Computed values

Compound & Space group & Case & Theory & Result \\
\hline
Ga$_3$Al$_2$BAs$_6$ & P3m1 & - & DFT (r2SCAN) & theoretical widest gap near the Fermi level 0.315 eV; theoretical gap between filled and empty levels 0.315 eV \\
MgY$_4$In$_3$ & - & (100) slab, ~10 Å slab cut parallel to {110} of the cubic parent structure, with Hg occupying the outermost In sites & hybrid DFT (HSE06) & work function 3.6 eV \\
CsPbIrH$_6$ & P3m1 & neutral Cs vacancy (V$_\text{Cs}$), simulation box of 72 atoms & DFT (r2SCAN) & net spin moment of the cell 1 μB; largest spin moment on one atom 0.096 μB \\
Pb$_3$Sn$_2$S$_3$Se$_2$(110) surface & I4mm & 11.8 Å thick film & hybrid DFT (HSE06) & theoretical band gap 1.7 eV \\